| formula | case | functional | remark | result |
|---|---|---|---|---|
| an isolated pair of neutral Li and K atoms | lowest electronic state found, relative to the separate atoms | scalar-relativistic MP2 | not checked against measurements | interaction energy (0.25 Å apart) 953.4 eV; interaction energy (0.3 Å apart) 657.3 eV; interaction energy (0.35 Å apart) 463.9 eV; interaction energy (0.4 Å apart) 335.1 eV; interaction energy (0.45 Å apart) 248.1 eV; interaction energy (0.5 Å apart) 188.6 eV |
| a free-standing (111) film of 10 cation layers cut from monoclinic (P21/c) HfO2 | bare | one-shot HSE06 on r²SCAN+rVV10 orbitals and geometries | not checked against measurements; the k-mesh can miss a band edge | electron affinity (from the bulk band edge, mean of both faces) 2.37 eV |
| ZrO2, tetragonal, S.G. P42/nmc, cation sites 6.25% Al and 6.25% Ta | epitaxially strained to the (001) plane of the polar phase at +2% biaxial strain, in its own lowest-energy orientation, single Zr28Al2Ta2O64 SQS | HSE06 on r²SCAN+rVV10 geometries | not checked against measurements; the tetragonal cell is distorted, and is tetragonal only on average | theoretical band gap (counting any defect levels) 5.46 eV |
| the second transition state in the aqueous cleavage of the Ge-O bond of Ge(OH)3-OGe(OH)3 (a cluster model of GeO2) by HBr | 3 further explicit waters, etchant at 1 mol/L, its parts already together, associative path; at this point: H transfer | ωB97M-V/SMD//B3LYP-D4 | - | Ge-O Wiberg bond order (bond to the leaving group) 0.49; intrinsic atomic orbital charge on the central Ge 1.59 e; intrinsic atomic orbital charge on the leaving O -0.84 e |